Simulation summary

- CuMgVO$_{4}$ (Cmcm, #63), substitutional zinc on the copper site (Zn$_{Cu}$): HSE (remark: further charges may be stable) (+1/0) level relative to the valence band maximum 1.19 eV, (+1/0) level's depth below the conduction band minimum 1.45 eV
- B-type Sc$_{2}$O$_{3}$, scandium interstitial (Sc$_{i}$): r2SCAN with HSE06 band edges emission FWHM at 300 K for hole capture in charge state +2 0.60 eV
- Hf3TiSb2 (Immm), (001) surface, ending in Hf over Sb: r²SCAN γ$_{surf}$ 1.25 J m-2
- C$_{9}$H$_{6}$CrO$_{3}$ (P2$_{1}$/m, #11), substitutional fluorine on the oxygen site (F$_{O}$), Wyckoff position 4f (0.43, 0.06, 0.28): r2SCAN+rVV10 with HSE06 band edges number of singly occupied orbitals in the +1 charge state 0.00, number of singly occupied orbitals in the 0 charge state 1, number of singly occupied orbitals in the -1 charge state 0.00